DFT results

[DFT-r2SCAN] ScMgRuAu (#216): bulk modulus = 127 GPa
[DFT-r2SCAN] LaClF₂ (#63): bulk modulus = 59 GPa